Computed values

Calculations on an In atom (bonded to 6 O; 2.89 Å from the defect) at interstitial H (charge -1; as a hydroxyl; nearest metals In at 2.6 Å, In at 2.7 Å, In at 2.7 Å, In at 2.9 Å and In at 2.9 Å) in amorphous In$_{2}$O$_{3}$ with LAK on r²SCAN geometries (remark: such values missed their lab check, which had only other elements; a learned potential made the glass; metals trap two of the electrons, and in HSE06 such forms are almost never as stable as charge +1; includes a lasting rearrangement of the glass) yield a ¹¹⁵In NQCC (C_Q) of -248 MHz.
Calculations on an In atom (bonded to 5 O; 2.74 Å from the defect) at interstitial H (charge -1; as a hydroxyl; nearest metals Zn at 2.3 Å, In at 2.5 Å, In at 2.7 Å, In at 2.8 Å and In at 2.9 Å) in amorphous indium-zinc oxide (2:1 In:Zn) with LAK on r²SCAN geometries (remark: such values missed their lab check, which had only other elements; a learned potential made the glass; it may ionize in a larger cell; metals trap two of the electrons, and in HSE06 such forms are almost never as stable as charge +1) yield a ¹¹⁵In NQCC (C_Q) of -199 MHz.
Calculations on an In atom (bonded to 6 O; 3.52 Å from the defect) at an O vacancy with one H 2.5 Å away (charge -1; as H on metal; the missing O was bonded to 3 In; the metals nearest to the vacant site are In at 1.6 Å, In at 1.9 Å, In at 2.2 Å, Ga at 3.2 Å and In at 3.5 Å) in amorphous indium-gallium oxide (1:1 In:Ga) with LAK on r²SCAN geometries (remark: such values missed their lab check, which had only other elements; a learned potential made the glass; metals trap two of the electrons, and in HSE06 such forms are almost never as stable as charge +1) yield a ¹¹⁵In NQCC (C_Q) of -372 MHz.
With HSE06 on r²SCAN geometries, we obtain for an In atom (bonded to 6 O; 2.69 Å from the defect) at interstitial H (charge -1; as a hydroxyl; nearest metals Ga at 2.3 Å, Zn at 2.6 Å, In at 2.7 Å, Ga at 2.8 Å and In at 2.8 Å) in a-InGaZnO (In:Ga:Zn = 3:1:2) (remark: such values missed their lab check, which had only other elements; a learned potential made the glass; it may ionize in a larger cell; metals trap two of the electrons, and in HSE06 such forms are almost never as stable as charge +1) a ¹¹⁵In NQCC (C_Q) of -223 MHz.
With DFT-r2SCAN, we obtain for an In atom (bonded to 4 O; 3.07 Å from the defect) at interstitial H (charge +1; as a hydroxyl; nearest metals In at 2.6 Å, In at 2.7 Å, In at 2.8 Å, In at 2.9 Å and In at 3.1 Å) in amorphous indium-zinc oxide (5:1 In:Zn) (remark: such values missed their lab check, which had only other elements; a learned potential made the glass) a ¹¹⁵In NQCC (C_Q) of 197 MHz and an asymmetry η$_{Q}$ of the quadrupole coupling tensor of 0.82.
With HSE06 on r²SCAN geometries, we obtain for an In atom (bonded to 5 O; 3.04 Å from the defect) at an O vacancy (charge +2; the missing O was bonded to 2 In and 1 Ga; nearest metals Ga at 2.2 Å, In at 2.3 Å, In at 2.4 Å, Zn at 3.0 Å and In at 3.0 Å) in amorphous In-Ga-Zn oxide (In:Ga:Zn = 4:1:1) (remark: such values missed their lab check, which had only other elements; a learned potential made the glass; includes a lasting rearrangement of the glass) a ¹¹⁵In NQCC (C_Q) of 254 MHz.
With LAK on r²SCAN geometries, we obtain for an In atom (bonded to 5 O and 1 H; to 5 O without the defect; 2.30 Å from the defect) at an O vacancy holding one H (charge -1; as H on metal; the missing O was bonded to 1 In, 1 Ga and 1 Zn; nearest metals Ga at 1.5 Å, In at 1.9 Å, Zn at 2.4 Å, Ga at 3.4 Å and Ga at 3.6 Å) in amorphous In-Ga-Zn oxide (In:Ga:Zn = 2:1:1) (remark: such values missed their lab check, which had only other elements; a learned potential made the glass; it may ionize in a larger cell; metals trap two of the electrons, and in HSE06 such forms are almost never as stable as charge +1) a ¹¹⁵In NQCC (C_Q) of -310 MHz.
Calculations on an In atom (bonded to 5 O; 3.36 Å from the defect) at an O vacancy holding one H (charge -1; as H on metal; the missing O was bonded to 1 In and 2 Zn; nearest metals Zn at 1.8 Å, In at 2.4 Å, Zn at 2.4 Å, In at 3.4 Å and Zn at 3.7 Å) in amorphous indium-zinc oxide (1:1 In:Zn) with HSE06 on r²SCAN geometries (remark: such values missed their lab check, which had only other elements; a learned potential made the glass; it may ionize in a larger cell; metals trap two of the electrons, and in HSE06 such forms are almost never as stable as charge +1) yield a ¹¹⁵In NQCC (C_Q) of 121 MHz.
Calculations on an In atom (bonded to 5 O at 2.07 to 2.17 Å) in amorphous In-Ga-Zn oxide (In:Ga:Zn = 2:3:1) (defect-free, quenched sample 6) with DFT-r2SCAN (remark: such values missed their lab check, which had only other elements; a learned potential made the glass) yield a ¹¹⁵In NQCC (C_Q) of 280 MHz and an asymmetry η$_{Q}$ of the quadrupole coupling tensor of 0.24.
With HSE06 on r²SCAN geometries, we obtain for an In atom (bonded to 6 O; 2.88 Å from the defect) at interstitial H (charge -1; as H on metal; nearest metals In at 1.7 Å, Ga at 2.4 Å, Ga at 2.9 Å, In at 2.9 Å and In at 3.2 Å) in a-InGaZnO (In:Ga:Zn = 3:1:1) (remark: such values missed their lab check, which had only other elements; a learned potential made the glass; usually not the lowest form at this charge) a ¹¹⁵In NQCC (C_Q) of 288 MHz.
With HSE06 on r²SCAN geometries, we obtain for an In atom (bonded to 5 O at 2.09 to 2.20 Å) in a-InGaZnO$_{4}$ cooled at a rate of 3 × 10¹² K/s (sample 6, generated by quenching, no defect introduced) (remark: such values missed their lab check, which had only other elements; a learned potential made the glass) a ¹¹⁵In NQCC (C_Q) of 311 MHz.
Calculations on an In atom (bonded to 7 O; 3.25 Å from the defect) at interstitial H (charge +1; as a hydroxyl; nearest metals In at 2.6 Å, Ga at 2.6 Å, Ga at 2.7 Å, In at 2.9 Å and In at 2.9 Å) in amorphous In-Ga oxide (In:Ga = 3:1) with HSE06 on r²SCAN geometries (remark: such values missed their lab check, which had only other elements; a learned potential made the glass; the sign means little, as η is near 1) yield a ¹¹⁵In NQCC (C_Q) of 78 MHz.
Calculations on an In atom (bonded to 5 O at 2.08 to 2.24 Å) in amorphous indium-zinc oxide (1:3 In:Zn) (sample 5, generated by quenching, no defect introduced) with DFT-r2SCAN (remark: such values missed their lab check, which had only other elements; a learned potential made the glass; the sign means little, as η is near 1) yield a ¹¹⁵In NQCC (C_Q) of -135 MHz and an asymmetry η$_{Q}$ of the quadrupole coupling tensor of 0.95.
Calculations on an In atom (bonded to 5 O; 3.30 Å from the defect) at an O vacancy holding two H (charge 0; as two H on metals; the missing O was bonded to 1 In, 1 Ga and 2 Zn; nearest metals Zn at 1.9 Å, Zn at 2.0 Å, In at 2.2 Å, Ga at 2.3 Å and Ga at 3.6 Å) in amorphous In-Ga-Zn oxide (In:Ga:Zn = 1:4:1) with HSE06 on r²SCAN geometries (remark: such values missed their lab check, which had only other elements; a learned potential made the glass; includes a lasting rearrangement of the glass) yield a ¹¹⁵In NQCC (C_Q) of -152 MHz.
With HSE06 on r²SCAN geometries, we obtain for an In atom (bonded to 6 O at 2.13 to 2.42 Å) in a-InGaZnO (In:Ga:Zn = 1:1:2) (sample 7, generated by quenching, no defect introduced) (remark: such values missed their lab check, which had only other elements; a learned potential made the glass) a ¹¹⁵In NQCC (C_Q) of 155 MHz.
Calculations on an In atom (bonded to 5 O; 2.58 Å from the defect) at an O vacancy (charge +2; the missing O was bonded to 2 In and 2 Zn; nearest metals Zn at 1.8 Å, In at 2.6 Å, Zn at 2.6 Å, In at 2.7 Å and In at 3.4 Å) in a-InGaZnO (In:Ga:Zn = 2:1:3) with DFT-r2SCAN (remark: such values missed their lab check, which had only other elements; a learned potential made the glass; includes a lasting rearrangement of the glass) yield a ¹¹⁵In NQCC (C_Q) of 281 MHz and an asymmetry η$_{Q}$ of the quadrupole coupling tensor of 0.14.